We ran HSE on Sn$_4$GaZnCo$_6$ (P6/mmm) and found that its N(E) within ~0.4 eV of E$_F$ is 0.276 states/eV per atom, its spin polarization near E$_F$ is -12.23 % and its maximum local spin moment is 1.717 μ_B. When AlAgGeSe$_2$S$_2$ (C2) is calculated with HSE (remark: doubtful), the directionally averaged hole effective mass (harmonic mean) is 1.132 m_e.